Simulation summary

crystal	system	functional	remark	result
vacuum-separated Hf₀.₅Zr₀.₅O₂ (101) slab containing 3 cation planes and constructed from the tetragonal structure (space group P42/nmc)	indexing cell: 3.6 × 3.6 × 5.2 Å, cation order: alternating Hf/Zr planes, H₂O coverage: 4 per 45 Å² cell on each face	r2SCAN+rVV10	not checked against measurements; it may have no barrier to the lower form; sensitive to the arrangement of H; only metastable	average bond length of OH bonded to 3 cations on the surface with the higher vacuum level 2.36 Å; average Bader charge of OH bonded to 3 cations on the surface with the higher vacuum level -0.71 e; average bond distance d_avg on the higher-vacuum-level face for H₂O coordinated by 1 cation 2.42 Å; average partial charge (Bader) on H₂O attached to 1 cation on the face where the vacuum level is higher -0.02 e
unsupported (011) nanosheet comprising 8 cationic layers of orthorhombic Pca21-HfO₂	polar axis: c, adsorbed H₂O: 3 per face, cell area: 37 Å²	r2SCAN+rVV10	not checked against measurements	mean metal–OH distance for OH bonded to 3 metal atoms at the positive polar face 2.25 Å; average Bader charge of OH coordinated to 3 cations on the positively polarized surface -0.68 e; average bond length of H₂O coordinated to 1 cation on the positively polarized surface 2.25 Å; mean Bader charge of H₂O ligands bound to 1 cation on the face at the positive end of the polarization 0.00 e
unsupported (101) nanosheet comprising 8 cationic layers of orthorhombic Pca21-ZrO₂	polar axis: c, adsorbed HF: 3 per face, cell area: 37 Å²	r2SCAN+rVV10	not checked against measurements; it may have no barrier to the lower form; only metastable	average bond length of OH coordinated to 3 cations on the negatively polarized surface 2.36 Å; average Bader charge qB of OH bridging 3 cations on the negatively polarised face -0.69 e; mean bond distance of H₂O with 1 neighboring cation at the surface with negative polarization charge 2.31 Å; mean Bader charge on H₂O bonded to 1 cation at the negative polar face 0.04 e